| Compound | Space group | Case | Theory | Calculated band gap after filling with lithium [eV] |
|---|---|---|---|---|
| Mo2 Ni1 O7 | P2₁2₁2 | element: Li | r2SCAN+U | 1.77 |